Calculated properties

We ran PBEsol ΔSCF on r2SCAN geometries on a cadmium-on-tellurium antisite defect in zinc-blende cadmium telluride (charge +2, atom: Cd with 4 Cd at 3.32 to 3.44 Å, part of the defect) (remark: such values missed their lab check, which had only other elements) and found that its Cd 3d core-level binding energy shift from the defect-free crystal is 1.03 eV.
We ran HSE06 ΔSCF on r2SCAN geometries on Cd on Ga's site next to interstitial Ga in wurtzite GaN (P63mc) (charge +2, atom: Cd with 5 N at 2.05 to 2.43 Å and 5 Ga at 2.40 to 2.62 Å, part of the defect) (remark: such values missed their lab check, which had only other elements) and found that its Cd 3d core-level binding energy shift relative to substitutional Cd on the Ga site in charge state -1 is 2.89 eV.
We ran r2SCAN ΔSCF on Cd on In's site next to O on P's site in zinc-blende InP (F-43m) (charge 0, atom: Cd with 3 P at 2.54 Å and 1 O at 2.69 Å, part of the defect) (remark: such values missed their lab check, which had only other elements; HSE06 may give another structure; one k-point can split like atoms by about 0.3 eV) and found that its Cd 3d core-level binding energy shift relative to substitutional Cd on the In site in charge state -1 is 0.74 eV, its initial-state component of the Cd 3d XPS chemical shift, referenced to cadmium substituting for indium in the -1 charge state is 0.56 eV and its final-state contribution to the Cd 3d core-level shift relative to Cd on the In site in charge state -1 is 0.18 eV.